DFT results

HSE06 run on CsCrVCl6 in P312 finished: calculated bandgap = 2.00 eV
r²SCAN+rVV10 run on La6BiP2Se3 in C2/m (remark: metallic, and in good metals electrons carry most of the heat) finished: B/G = 1.78, longitudinal acoustic velocity = 4.41 km s⁻¹, transverse wave speed cT = 2.50 km s⁻¹, Debye-averaged speed of sound = 2.78 km s⁻¹, Debye temperature θD = 268 K, amorphous limit of the lattice thermal conductivity = 0.55 W/mK
r²SCAN run on BaNiSi3 in Cmcm (remark: metallic, and in good metals electrons carry most of the heat) finished: B/G = 1.53, longitudinal acoustic velocity = 5.44 km s⁻¹, transverse wave speed cT = 3.22 km s⁻¹, Debye-averaged speed of sound = 3.56 km s⁻¹, Debye temperature θD = 400 K, amorphous limit of the lattice thermal conductivity = 0.94 W/mK
r²SCAN+rVV10 shifted to the HSE06 gap run on YInTe2 in P3m1 finished: calculated absorption edge offset above Eg = 1.09 eV, direct absorption edge (α = 10 μm⁻¹) = 2.28 eV, α_dir(589 nm) = 0.96 per μm, ideal solar cell efficiency η (thickness L = 0.5 μm, direct absorption) = 7.9 %